First-principles data

crystal & symmetry & theory & E_form [eV per atom] \\
\hline
BiCuO2 & P63/mmc & LDA & -1.0 \\
scandium niobium oxide Sc3NbO & Pm-3m, cubic & r2SCAN & -1.2 \\